DFT results

Q: What does r2SCAN+rVV10 give for a surface Mo atom (bonded to H and 10 Mo, and to Si of the adsorbate; 0.1 Å above the adsorbate-free surface's top heavy atom; one of 2 alike) beside reacted SiH2I2 (split into Si (on Mo), 2 × H (on Mo) and 2 × I (on Mo)) on adsorbate-free Mo (110) facet (coverage 0.89 per nm²) (remark: other products may be lower)?
A: The interatomic distance between bonded Mo and H atoms is 2.01 Å, the shortest Mo–Mo bond is 2.68 Å, the d_max(Mo–Mo) is 3.29 Å and the molybdenum–silicon bond distance to the adsorbate is 2.43 Å.